First-principles data

PBEsol on rescaled r2SCAN geometries run on Ir (Fm-3m), cleavage through a sheet of Te on Ir sites in the (111) plane, 3.91 Te per nm² or 1 per 4 primitive cells of the plane, neutral cell, cut between atomic planes 2.22 Å apart (remark: the same calculation in r2SCAN missed its lab check) finished: change in relaxed work of separation per Te atom (bulk-to-surface segregation energy, negative if embrittling) = -3.04 eV, relative change in relaxed cleavage energy compared with the pristine crystal = -36.0 %